We ran r2SCAN meta-GGA on an O atom (bonded to 1 In, 1 Ga and 1 Zn at 1.85 to 2.11 Å) in amorphous InGaZnO4 of low density (4.75 g/cm³) (defect-free, quenched sample 4) (remark: such values missed their lab check; a learned potential made the glass) and found that its quadrupole coupling C_Q of ¹⁷O is 3.06 MHz and its field-gradient asymmetry η is 0.47.